non-crystalline SiO₂ with 4.1 surface OH groups per square nanometer, reaction [C2H3O2]* + TiCl4 → Cl* + [C2H3O2]TiCl3 at a full inhibitor layer of acetic acid (bound by AcOH + OH* → C2H3O2* + H2O; 3.4 per nm²), less one molecule per cell,, 1.45 nm² supercell
functional: r2SCAN+rVV10
remark: not checked against measurements; an unconfirmed saddle; one patch of a glass that a learned potential made; the slab has a lower form
apparent barrier (transition state vs. separated reactants): 0.58 eV
activation barrier from the adsorbed state: 1.44 eV